[ωB97X-V] the transition state of the gas-phase silylation WOF4 + SiH4 → WO(SiH3)F3 + HF, singlet path: forming H–F bond length = 1.22 angstrom, Mayer bond order of the forming H-F bond = 0.36
[ωB97X-D3(BJ)] the reactant complex of the gas-phase protolysis ZrF4 + HCOOH → Zr(HCOO)F3 + HF, singlet: r(H–F) for the bond made in the reaction = 1.64 angstrom, bond order (Mayer) of the H–F bond formed on going from reactants to products = 0.10
[ωB97X-D3(BJ)] pre-reaction complex of the gas-phase protolysis TiF4 + CH3CH(CH3)OH → Ti(CH3CH(CH3)O)F3 + HF, singlet: r(H–F) for the bond made in the reaction = 2.49 angstrom, bond order (Mayer) of the H–F bond formed on going from reactants to products = 0.00
[ωB97X-D3(BJ)] pre-reactive complex for the protonolysis reaction ZrF4 + N2H4 → Zr(NH2NH)F3 + HF in the gas phase, singlet: r(H–F) for the bond made in the reaction = 2.15 angstrom, bond order (Mayer) of the H–F bond formed on going from reactants to products = 0.02
[ωB97X-D3(BJ)] the product complex of the gas-phase protolysis WOF4 + HI → WOF3I + HF, singlet: r(H–F) for the bond made in the reaction = 0.94 angstrom, bond order (Mayer) of the H–F bond formed on going from reactants to products = 0.90
[ωB97X-D3(BJ)] gas-phase protonolysis TS for IrF6 + HI → IrF5I + HF, quartet path, step 1 of 2: r(H–F) for the bond made in the reaction = 2.57 angstrom, bond order (Mayer) of the H–F bond formed on going from reactants to products = 0.00
[ωB97X-D3(BJ)] the transition state of the gas-phase reaction HF + SiH(NH2)3 → H2 + SiF(NH2)3, singlet path; second reactant: a molecular model of a hydride on nitride; surface modeled: silicon nitride: length of the H-F bond being cleaved = 1.22 angstrom, H–F Mayer BO (bond being broken) = 0.35, length of the Si-H bond being cleaved = 1.70 angstrom, Si–H Mayer BO (bond being broken) = 0.47, hydrogen–hydrogen separation in the developing bond = 0.96 angstrom, Mayer bond order of the forming H-H bond = 0.47
[ωB97X-D3(BJ)] gas-phase protonolysis TS for RuF5 + N2H4 → Ru(NH2NH)F4 + HF, doublet path: forming H–F bond length = 1.34 angstrom, Mayer bond order of the forming H-F bond = 0.31
[ωB97X-D3(BJ)] transition state for HF + Si(CH3)(OSiH3)3 → CH4 + SiF(OSiH3)3 in the gas phase, singlet path; second reactant: a molecular model of a methyl; surface modeled: a low-k organosilicate: length of the H-F bond being cleaved = 1.27 angstrom, H–F Mayer BO (bond being broken) = 0.30, length of the Si-C bond being cleaved = 2.10 angstrom, Si–C Mayer BO (bond being broken) = 0.64, forming H–C bond length = 1.27 angstrom, Mayer bond order of the forming H-C bond = 0.51
[ωB97X-D3(BJ)] the transition state of the gas-phase reaction WF6 + Si(NH2)(OSiH3)3 → W(NHSi(OSiH3)3)F5 + HF, singlet path; second reactant: a molecular model of an amino group on oxide; surface modeled: silicon oxynitride: forming H–F bond length = 1.01 angstrom, Mayer bond order of the forming H-F bond = 0.73
[ωB97X-D3(BJ)] pre-reaction complex of the gas-phase protolysis IrF6 + HN(CH3)2 → Ir(N(CH3)2)F5 + HF, quartet: r(H–F) for the bond made in the reaction = 1.54 angstrom, bond order (Mayer) of the H–F bond formed on going from reactants to products = 0.17
[ωB97X-D3(BJ)] the gas-phase reaction HF + Si(OSiH3)3 → H + SiF(OSiH3)3, second reactant: a molecular model of an E′ centre, which is a threefold Si with an unpaired electron; surface modeled: silica: length of the reacting H–F bond in the first reactant = 0.93 angstrom, MBO(H–F) for the reacting bond in the first reactant = 0.97
[ωB97X-D3(BJ)] gas-phase protonolysis TS for WOF4 + CH3OH → WO(CH3O)F3 + HF, singlet path: forming H–F bond length = 1.17 angstrom, Mayer bond order of the forming H-F bond = 0.47
[ωB97X-D3(BJ)] transition state for HF + Si(OCH3)(OSiH3)3 → CH3OH + SiF(OSiH3)3 in the gas phase, singlet path; second reactant: a molecular model of a methoxy group; surface modeled: silica: length of the H-F bond being cleaved = 1.35 angstrom, H–F Mayer BO (bond being broken) = 0.26, length of the Si-O bond being cleaved = 1.78 angstrom, Si–O Mayer BO (bond being broken) = 0.81, forming H–O bond length = 1.06 angstrom, Mayer bond order of the forming H-O bond = 0.67
[ωB97X-D3(BJ)] the reactant complex of the gas-phase silylation NbF5 + SiH2Cl2 → Nb(SiHCl2)F4 + HF, singlet: r(H–F) for the bond made in the reaction = 2.73 angstrom, bond order (Mayer) of the H–F bond formed on going from reactants to products = 0.00
[ωB97X-D3(BJ)] gas-phase protonolysis TS for HfF4 + HCl → HfClF3 + HF, singlet path: forming H–F bond length = 1.21 angstrom, Mayer bond order of the forming H-F bond = 0.37
[ωB97X-D3(BJ)] the transition state of the gas-phase protolysis InF3 + HCOOH → In(HCOO)F2 + HF, singlet path: forming H–F bond length = 0.96 angstrom, Mayer bond order of the forming H-F bond = 0.86
[ωB97X-D3(BJ)] exit-channel complex of the protolysis MoOF4(g) + HCl(g) → MoOClF3(g) + HF(g), singlet: r(H–F) for the bond made in the reaction = 0.94 angstrom, bond order (Mayer) of the H–F bond formed on going from reactants to products = 0.92
[ωB97X-D3(BJ)] the transition state of the gas-phase reaction HF + Si(NH2)4 → NH3 + SiF(NH2)3, singlet path; second reactant: a molecular model of an amino group; surface modeled: silicon nitride: length of the H-F bond being cleaved = 1.37 angstrom, H–F Mayer BO (bond being broken) = 0.28, length of the Si-N bond being cleaved = 1.86 angstrom, Si–N Mayer BO (bond being broken) = 0.81, forming H–N bond length = 1.12 angstrom, Mayer bond order of the forming H-N bond = 0.72
[ωB97X-D3(BJ)] saddle point of the gas-phase IrF6 + HN(CH3)2 → Ir(N(CH3)2)F5 + HF protolysis step, quartet path: forming H–F bond length = 0.97 angstrom, Mayer bond order of the forming H-F bond = 0.85
[ωB97X-D3(BJ)] saddle point of the gas-phase IrF6 + CH3CH(CH3)OH → Ir(CH3CH(CH3)O)F5 + HF protolysis step, quartet path: forming H–F bond length = 0.94 angstrom, Mayer bond order of the forming H-F bond = 0.90
[ωB97X-D3(BJ)] product complex of the gas-phase protolysis MoF6 + (CH3)2NNH2 → Mo(CH3N(CH3)NH)F5 + HF, singlet: r(H–F) for the bond made in the reaction = 0.95 angstrom, bond order (Mayer) of the H–F bond formed on going from reactants to products = 0.89
[ωB97X-D3(BJ)] gas-phase protonolysis TS for WOF4 + HCl → WOClF3 + HF, singlet path: forming H–F bond length = 1.10 angstrom, Mayer bond order of the forming H-F bond = 0.53
[ωB97X-D3(BJ)] exit-channel complex of the protolysis NbF5(g) + HI(g) → NbF4I(g) + HF(g), singlet: r(H–F) for the bond made in the reaction = 0.95 angstrom, bond order (Mayer) of the H–F bond formed on going from reactants to products = 0.88
[ωB97X-D3(BJ)] gas-phase proton-transfer reaction TaF5 + CH3OH → Ta(CH3O)F4 + HF: newly formed H–F bond distance in product 2 = 0.93 angstrom, BO_Mayer(H–F) of the new bond in product 2 = 0.97
[ωB97X-D3(BJ)] pre-reactive complex for the protonolysis reaction NbF5 + CH3OH → Nb(CH3O)F4 + HF in the gas phase, singlet: r(H–F) for the bond made in the reaction = 2.32 angstrom, bond order (Mayer) of the H–F bond formed on going from reactants to products = 0.00
[ωB97X-D3(BJ)] gas-phase protonolysis TS for WOF4 + N2H4 → WO(NH2NH)F3 + HF, singlet path: forming H–F bond length = 1.10 angstrom, Mayer bond order of the forming H-F bond = 0.57
[ωB97X-D3(BJ)] pre-reactive complex for the protonolysis reaction WOF4 + CH3OH → WO(CH3O)F3 + HF in the gas phase, singlet: r(H–F) for the bond made in the reaction = 2.43 angstrom, bond order (Mayer) of the H–F bond formed on going from reactants to products = 0.00
[ωB97X-D3(BJ)] gas-phase reaction HF + SiH(OSiH3)3 → H2 + SiF(OSiH3)3, second reactant: a molecular model of a hydride; surface modeled: silica: length of the reacting H–F bond in the first reactant = 0.93 angstrom, MBO(H–F) for the reacting bond in the first reactant = 0.97, R_Si–H (reacting bond in reactant 2) = 1.47 angstrom, Si-H Mayer BO (reacting bond, reactant 2) = 0.97, second reactant's Hirshfeld charge on the reaction-site silicon atom = 0.56 e
[ωB97X-D3(BJ)] gas-phase reaction HF + SiH(NH2)3 → H2 + SiF(NH2)3, second reactant: a molecular model of a hydride on nitride; surface modeled: silicon nitride: length of the reacting H–F bond in the first reactant = 0.93 angstrom, MBO(H–F) for the reacting bond in the first reactant = 0.97, R_Si–H (reacting bond in reactant 2) = 1.49 angstrom, Si-H Mayer BO (reacting bond, reactant 2) = 0.95, Hirshfeld partial charge on the Si atom of the second reactant = 0.42 e
[ωB97X-D3(BJ)] the reactant complex of the gas-phase protolysis InF3 + HCl → InClF2 + HF, singlet: r(H–F) for the bond made in the reaction = 2.10 angstrom, bond order (Mayer) of the H–F bond formed on going from reactants to products = 0.03
[ωB97X-D3(BJ)] transition state for the gas-phase silylation reaction NbF5 + SiH4 → Nb(SiH3)F4 + HF, singlet path: forming H–F bond length = 1.10 angstrom, Mayer bond order of the forming H-F bond = 0.54